Calculated properties

Ca₂PdH₄ (space group I4/mmm) was studied in evGW0@r2SCAN, where its calculated band gap equals 0.26 eV.

Within QSGW, TlGaF₆ (space group R3̄) is found to have a calculated band gap of 8.26 eV.